Within r²SCAN+rVV10 on rev-vdW-DF2 geometries, an ordered monolayer of the aminosilane C22H49NSi (O-H* + R-SiMe2(NMe2) → O-SiMe2R* + HNMe2, R = octadecyl) on hydroxylated (0001) surface of α-Al₂O₃ with a bridging OH coverage of 15.3 per nm² (3.41 molecules per nm², 2 per cell) (remark: this kind of calculation missed its lab check; such changes were mostly too negative) is found to have a work function change upon coating (vacuum level shift, no band bending) of 0.57 eV.

the reaction Al(CH3)3Cl* → Al(CH3)3* + Cl* on Al-terminated γ-TiAl(110) was studied in optB88-vdW//rev-vdW-DF2 (remark: the same calculation in rev-vdW-DF2 missed its lab check; only an estimate, as no saddle converged), where its activation energy from the adsorbed reactant equals 0.42 eV.

Within LC-ωPBE-D3(BJ)/SMD//B3LYP-D4, the cleavage of the Ge–Ge bond in the Ge cluster model GeH₂(OH)-GeH₃ by aqueous OH⁻ (3 further explicit waters, etchant at 1 mol/L, associative path) (remark: this method missed its lab check; ωB97M-V's barriers for Ge and SiGe are far above those from measured etch rates) is found to have an effective activation Gibbs energy at 25 °C (maximum rise above the lowest preceding minimum, reactants included) of 87.9 kJ mol⁻¹ and a log10 of the Eyring rate constant per bond (s⁻¹) at 25 °C and 1 M etchant of -2.6.

pseudomorphic Nb on single-layer WSe₂ was studied in r²SCAN+rVV10 (remark: this method missed its lab check on wetting), where its ΔE per atom for adding monolayer 1 from unstrained bulk metal (< 0 for wetting) equals 2.64 eV, its per-atom energy of added monolayer 2 with the unstrained bulk metal as zero equals -0.21 eV, its per-atom energy of added monolayer 3 with the unstrained bulk metal as zero equals 0.29 eV, its formation energy of the first monolayer per unit area, from the bulk metal and the bare substrate equals 4.48 J/m^2 and its monolayer binding energy per adatom, relative to atoms in vacuum, for the first ML (> 0 if bound) equals 4.12 eV.